Computed values

We ran HSE06 on r²SCAN geometries on an O atom (bonded to 1 Ga and 2 Zn; 3.13 Å from the defect) at an O vacancy (charge 0; the missing O was bonded to 1 In, 1 Ga and 1 Zn; nearest metals In at 1.4 Å, Ga at 1.4 Å, Zn at 2.6 Å, Zn at 3.4 Å and Zn at 3.5 Å) in amorphous InGaZnO4 of low density (5.24 g/cm³) (remark: such values missed their lab check; a learned potential made the glass) and found that its ¹⁷O QCC (C_Q) is 4.97 MHz.